Simulation summary

With optB88-vdW//rev-vdW-DF2, we obtain for the reaction Ru(EtCp)(dmpd)* + O* → Ru(cyclo[C(CHCH3)CHCHCHCH])(dmpd)* + OH* on Ru(10-11) (dmpd: 2,4-dimethylpentadienyl) (remark: the same calculation in rev-vdW-DF2 missed its lab check) an activation barrier with respect to the separately adsorbed reactants of 1.54 eV.